{"compound": "AlN", "system": "Ge incorporated on the N sublattice, charge -1, atom: Ge with 4 Al at 2.20 to 2.23 Å, part of the defect", "method": "r2SCAN ΔSCF", "remark": "such values missed their lab check", "Ge 2p core-level binding energy shift relative to substitutional Ge on the Al site in charge state +1 [eV]": -5.83, "initial-state contribution to the Ge 2p core-level shift relative to substitutional Ge on the Al site in charge state +1 [eV]": -4.74, "final-state screening term in ΔE_B(Ge 2p) relative to Ge_Al(q = +1) [eV]": -1.09}
{"compound": "electron-induced dipolar dissociation of gaseous Al(OAc)₃ into Al(OAc)₂⁺ and OAc⁻", "method": "r2SCAN-D4//ωB97X-D3(BJ)", "remark": "not checked against measurements", "thermodynamic threshold energy at 0 K [eV]": 8.26}
{"compound": "OH-terminated α-cristobalite SiO₂(101) bearing 4.9 single Si–OH groups per square nanometer", "system": "C atom (in C2H4O; bonded to H, O and C, and to O of the surface) of reacted MeCHO (turned into C2H5O2 (with OH from the slab, on Si)), coverage 0.61 per nm²", "method": "r2SCAN ΔSCF on r2SCAN+rVV10 geometries", "remark": "not checked against measurements; other products may be lower", "core-level C 1s binding-energy shift (relative to C bonded to H, O and C in gaseous MeCHO) [eV]": -0.17, "initial-state part of the C 1s shift (relative to C bonded to H, O and C in gaseous MeCHO) [eV]": 1.09, "final-state (screening) part of the C 1s shift (relative to C bonded to H, O and C in gaseous MeCHO) [eV]": -1.26}
{"compound": "bare cobalt(0001)", "system": "reaction HfCl4 → HfCl3* + Cl* at a full inhibitor layer of ethanol (bound by EtOH → C2H5O* + ½ H2; 5.4 per nm²), 1.47 nm² cell", "method": "rev-vdW-DF2//r2SCAN+rVV10", "remark": "not checked against measurements; the inhibitors move aside, over an unknown barrier", "ΔE_rxn (separated reactants → adsorbed products) [eV]": -0.48}
{"compound": "gaseous RuF(CO)⁺", "system": "triplet, cation of: carbonylfluororuthenium", "method": "PBE0-D3(BJ)//ωB97X-D3(BJ)", "remark": "a ground state's spin is unsure", "ΔE_elec (quintet − triplet) [eV]": 0.14}
{"compound": "bare tungsten(110)", "system": "isopropanol adsorbed, 1.13 nm² cell", "method": "r2SCAN+rVV10", "difference in cell dipole moment, after minus before adsorption (positive if its positive end points outward) [e Å]": 0.68, "work-function shift on adsorption [eV]": -1.10, "ΔZPE for adsorption [eV]": 0.01, "harmonic adsorption entropy at 250 °C and 1 bar [J/(mol K)]": -154}
{"compound": "Ru(0001), with a full layer of H in fcc hollows", "system": "C atom (bonded to 2 H and 2 C; one of 2 alike) of intact adsorbed 3-hexyne, coverage 0.99 per nm²", "method": "PBEsol ΔSCF on r2SCAN+rVV10 geometries", "remark": "not checked against measurements; at best metastable, as a reacted form is lower; a bond of the surface opens", "core-level C 1s binding-energy shift (relative to C bonded to 2 H and 2 C in gaseous hexyne, after adding the adsorbate-free surface's work function) [eV]": -1.74}
{"compound": "sublimation 1/2 Ag2(thd)2(PEt3)2(s) → AgC17H34O2P(g)", "system": "molecular crystal, space group P-1, 2 formula units per primitive cell", "method": "PBE0-D4//rev-vdW-DF2", "remark": "the same calculation in rev-vdW-DF2 missed its lab check on differences between like compounds", "electronic sublimation energy (no vibrational corrections) [kJ/mol]": 133.9, "molar enthalpy of sublimation at T = 298 K, taken as the electronic sublimation energy minus 2RT [kJ/mol]": 128.9}
{"compound": "PdSi", "space_group": "Pnma", "system": "O interstitial defect", "method": "RPBE", "remark": "not checked against measurements", "defect formation energy relative to the lowest-energy O site at the Pd-rich limit where a native defect becomes spontaneous [eV]": 0.81, "defect formation energy relative to the lowest-energy O site at the Si-rich limit where a native defect becomes spontaneous [eV]": 1.83, "formation energy relative to the most stable O site, at the midpoint of the chemical potential range [eV]": 1.15}
{"compound": "an isolated pair of neutral N and In atoms", "system": "lowest electronic state found, spin-unrestricted", "method": "scalar-relativistic Hartree-Fock", "remark": "unlike r2SCAN's", "difference between the numbers of majority- and minority-spin electrons at 1.5 Å": 2}
{"compound": "TiN(111)/Hf₀.₅Zr₀.₅O₂/TiN(111) heterostructure with an orthorhombic Hf₀.₅Zr₀.₅O₂ layer", "system": "Ti atom (bonded to 3 N at 2.05 to 2.10 Å, 2 O at 2.27 to 2.32 Å and 1 Zr at 3.53 Å; in the electrode's outer plane that the polarization points towards) in a stack", "method": "r2SCAN", "remark": "one small model of the interface; the stack's own moments are left out", "q_Bader(Ti) in the ground state [e]": 1.41}
{"compound": "zircon-type HfO₄Si", "system": "Si on the Hf site, charge -1, spin 1/2, about C1 symmetry, nucleus: O with 1 Si at 1.61 Å and 1 Hf at 2.02 Å, 2.52 Å from the atom with the most spin", "method": "PBEsol on HSE06 geometries", "isotropic part of the ¹⁷O hyperfine tensor [MHz]": -19.4, "b(¹⁷O) in A∥ = a + 2b [MHz]": -4.72, "eQV_zz/h at the ¹⁷O nucleus [MHz]": -3.01, "local spin population from Voronoi analysis [electrons]": 0.037}
{"compound": "aqueous-phase attack of the OH⁻ ion that cleaves the Si–N bond of Si(NH₂)₂F-NH₂ (a cluster representing silicon nitride)", "system": "3 further explicit waters, etchant at 1 mol/L, associative path", "method": "r2SCAN-D4/SMD//B3LYP-D4", "remark": "this method missed its lab check; the change with temperature is unreliable; ωB97M-V's Si-N barriers are far below those from measured etch rates", "log10 of the per-bond transition state theory rate in s⁻¹ at 80 °C in 1 M etchant": 2.6}
{"compound": "InLaRh", "space_group": "P6̄2m", "system": "r2SCAN structure", "method": "PBEsol + Boltzmann transport with a constant mean free path", "remark": "the same calculation in r2SCAN missed its lab check", "n_H(295 K) from the magnitude of the mean Hall coefficient [×10²² cm⁻³]": 16.4, "μ_H/λ at 295 K (mean free path λ in nm) [cm² V⁻¹ s⁻¹]": 0.223}
{"compound": "gaseous Ge(OH)(OtBu)", "system": "name: (tert-butoxo)(hydroxo)germanium", "method": "B2GP-PLYP-D3(BJ)//ωB97X-D3(BJ)", "remark": "not checked against measurements", "vertical IE [eV]": 9.42, "adiabatic ionization potential [eV]": 8.94, "electron affinity (adiabatic) [eV]": 0.10, "vertical electron detachment energy of the anion [eV]": 0.53}
{"compound": "bare copper(111)", "system": "reaction [C2H3O2]* + MoCl5 → Cl* + [C2H3O2]MoCl4* at a full inhibitor layer of acetic acid (bound by AcOH → C2H3O2* + ½ H2; 6.7 per nm²), less one molecule per cell,, 1.48 nm² cell, gas at 10 Pa", "method": "transition-state theory on optB88-vdW//r2SCAN+rVV10", "remark": "not checked against measurements; from a constrained structure, not a true saddle; the adsorbed precursor is ionized, so this holds only at about one per cell; the product can fall back, so it assumes a further step that takes 1 s; the rate leaves out the wait in a deeper state, so may be far too fast; the top may be a constrained point on the way into the layer; with estimated vibrations", "base-10 logarithm of the per-site net rate in s⁻¹ at 250 °C, assuming no competing reactions": 1.4, "base-10 logarithm of the per-site net rate in s⁻¹ at 400 °C, assuming no competing reactions": -1.9, "base-10 logarithm of the per-site net rate in s⁻¹ at 550 °C, assuming no competing reactions": -4.0}
{"compound": "gaseous HfBr⁺", "system": "cation of: hafnium monobromide", "method": "ωB97M-V//ωB97X-D3(BJ)", "remark": "spin-contaminated", "lowest-energy spin multiplicity": 1}
{"compound": "GaInO₄Zn", "space_group": "R3m", "system": "Pb incorporated on the Ga sublattice", "method": "DD-RSH-CAM", "d_min(Pb–O), q = +1 [Å]": 2.05, "displacement of Pb from the lattice site in charge state +1 [Å]": 0.02, "d_min(Pb–O), q = 0 [Å]": 2.14, "displacement of Pb from the lattice site in charge state 0 [Å]": 0.04, "d_min(Pb–O), q = -1 [Å]": 2.25, "displacement of Pb from the lattice site in charge state -1 [Å]": 0.11}
{"compound": "reaction MoCp(NO)* → Mo(Cp)* + NO* on Mo(110)", "method": "r2SCAN+rVV10//rev-vdW-DF2", "remark": "the same calculation in rev-vdW-DF2 missed its lab check; only an estimate, as no saddle converged", "intrinsic activation energy of the surface step, from the adsorbed reactant [eV]": 1.05}
{"compound": "gas-phase dissociative ionization e⁻ + TiCp2Cl2 → TiCp2Cl⁺ + Cl + 2 e⁻", "method": "B2GP-PLYP-D3(BJ)//ωB97X-D3(BJ)", "remark": "not checked against measurements", "thermodynamic threshold energy at 0 K [eV]": 9.94}
{"compound": "Si vacancy near the interface of SiO2 on 4H-SiC(11-20)", "system": "5.3 Å into the 4H-SiC from interface 2, at a site bonded to 4 C", "method": "HSE06", "remark": "one site in one model; the defect moves or rebonds away from this site; this method missed its lab check", "C1̄3 A_iso for the atom with the most unpaired spin in the +1 charge state [MHz]": 125.6}
{"compound": "α-Ga₂O₃", "system": "Si incorporated on the O sublattice", "method": "DD-RSH-CAM", "remark": "this charge state isn't settled", "d_min(Si–O), q = 0 [Å]": 1.77, "displacement of Si from the lattice site in charge state 0 [Å]": 0.90, "d_min(Si–Ga), q = -2 [Å]": 2.18, "displacement of Si from the lattice site in charge state -2 [Å]": 0.04}
{"compound": "erbium-doped tetragonal Hf₀.₅Zr₀.₅O₂ (space group P42/nmc) with Er on 6.25% of its cation sites and compensating vacancies on 1.56% of its O sites", "system": "clamped to the polar phase's (111) plane at 0% biaxial strain, in its own lowest orientation, one quasi-random Hf15Zr15Er2O63 cell", "method": "r2SCAN+rVV10", "density [g/cm³]": 8.360, "effective polar phonon frequency [cm⁻¹]": 205}
{"compound": "β-Si₃N₄(0001) bearing 6.0 NH₂ groups and 6.0 NH groups per nm²", "system": "reaction N-Zr(NMe2)3* + NH3 → N-Zr(NH2)(NMe2)2* + HNMe2 (co-reactant's ligand exchange; following N-H* + Zr(NMe2)4 → N-Zr(NMe2)3* + HNMe2; the grafted Zr is bonded to one NH and one NH2 of the surface), 1.50 nm² cell", "method": "rev-vdW-DF2//r2SCAN+rVV10", "remark": "not checked against measurements", "ΔE_ads before reaction (negative if bound) [eV]": -0.63, "reaction energy after desorption of the gaseous product, relative to the separated reactants [eV]": 0.15, "reaction energy from separated reactants to separated products, best site found [eV]": -0.03, "reaction energy ΔE, separated reactants → adsorbed products (before desorption) [eV]": -0.37, "ΔE_des of the gaseous product [eV]": 0.52}
{"compound": "W_6 cluster on 1L-WS₂", "system": "lowest form found, unreacted with the surface", "method": "HSE06+D3(BJ)//r2SCAN+rVV10", "remark": "the same calculation in r2SCAN+rVV10 missed its lab check", "binding energy per atom relative to isolated adatoms (positive = bound) [eV]": 3.37, "per-atom atomization energy of the supported cluster, to free atoms and the bare surface [eV]": 4.94}
{"compound": "amorphous In-Ga-Zn oxide (In:Ga:Zn = 2:3:1)", "system": "O atom (neighbours Ga at 1.90 Å (which has 5 O), In at 2.16 Å (5 O), In at 2.17 Å (6 O); 3.92 Å from the defect) at an O vacancy (charge 0; the missing O was bonded to 1 In and 2 Ga; nearest metals Ga at 1.4 Å, Ga at 1.7 Å, In at 2.3 Å, Ga at 3.5 Å and Zn at 3.6 Å)", "method": "HSE06 on r2SCAN geometries", "remark": "such values missed their lab check; a learned potential made the glass; the sign means little, as η is near 1", "C_Q (e²qQ/h) of ¹⁷O [MHz]": 3.16, "asymmetry parameter of the nuclear quadrupole interaction": 0.99}
{"compound": "Ni/1H-WSe₂ free-standing monolayer with one Se2 double vacancy, both Se atoms of a column removed (one Ni atom)", "method": "r2SCAN+rVV10", "remark": "this method missed its lab check", "E_ads at the most favorable site, referenced to the isolated atom, positive for binding [eV]": 3.95, "penetration transition-state energy vs. free atom [eV]": -2.01, "energy relative to bulk Ni at its deepest site [eV]": 0.90, "formation energy of the pass-through transition state, referenced to bulk Ni [eV]": 2.83, "energy at the global minimum site vs. adatom on the pristine sheet [eV]": -1.35, "transition-state energy of through-layer migration, adatom on the pristine layer as reference [eV]": 0.58}
{"compound": "gaseous IrMeCl⁺", "system": "triplet, cation of: chloro(methyl)iridium", "method": "ωB97M-V//ωB97X-D3(BJ)", "remark": "the singlet is spin-contaminated, so the true gap is probably about twice this", "singlet energy relative to the triplet (without ZPE) [eV]": 0.28}
{"compound": "bare TiN(100)", "system": "reaction Ru(EtCp)2 → C14H17Ru* + H* (by C-H scission, on the surface's metal atoms; Ru(EtCp)2 = bis(ethylcyclopentadienyl)ruthenium) at a full inhibitor layer of butanal (bound by butanal → C4H7O* + ½ H2; 5.6 per nm²), less one molecule per cell,, 1.78 nm² cell", "method": "r2SCAN+rVV10", "remark": "not checked against measurements; a higher saddle may lie on the way; an unconfirmed saddle", "saddle-point energy relative to the isolated reactants [eV]": 1.58, "activation energy from the adsorbed state [eV]": 2.27, "ΔE_TS, inhibited minus uninhibited surface, each at its best site [eV]": 1.26}
{"compound": "substrate-free ZrO₂ film with a thickness of 12 cation layers, cut parallel to the (010) plane of the polar Pca21 crystal", "system": "polar axis c, bare", "method": "r2SCAN+rVV10", "remark": "not checked against measurements", "surface stress along the 5.08 Å cell edge (tensile positive) [N/m]": -2.07, "transverse surface stress (90° to the 5.08 Å cell axis, tensile > 0) [N/m]": 1.19, "magnitude of the surface stress f_xy (x along the 5.08 Å cell edge) [N/m]": 0.01}
{"compound": "Zn/Ge co-substituted wurtzite GaN with cation-site fractions of 4.17% Zn and 4.17% Ge", "system": "stress-free, one quasi-random Ga44Zn2Ge2N48 cell, single domain", "method": "r2SCAN", "remark": "not checked against measurements", "C11 [GPa]": 357, "C12 [GPa]": 131, "C13 [GPa]": 94, "C33 [GPa]": 394, "C44 [GPa]": 96}
{"compound": "wurtzite Al0.67Sc0.33N with La on 16.7% of the cation sites", "system": "stress-free, one quasi-random Al24Sc16La8N48 cell, uniform polarization reversal through the layered hexagonal structure", "method": "PBEsol", "remark": "the same calculation in r2SCAN+rVV10 missed its lab check; real films switch at far lower fields", "forward-switching intrinsic E_c, from the steepest gradient of the energy–polarization path [MV/cm]": 19.6, "ideal coercive field from the steepest point of the switching energy profile, backward [MV/cm]": 21.4}